{"compound": "matlockite-type strontium fluoroiodide", "method": "r2SCAN+rVV10", "magnetic moment [μB per atom]": 0.00}
{"compound": "VTeS", "space_group": "R3m", "method": "r2SCAN+rVV10", "remark": "the magnetic order is undecided", "largest atomic moment [μB]": 0.99, "magnetisation [T]": 0.18, "size of the spin polarisation at Fermi level [%]": 95, "lead of parallel spins over the best other order [meV per magnetic atom]": 3}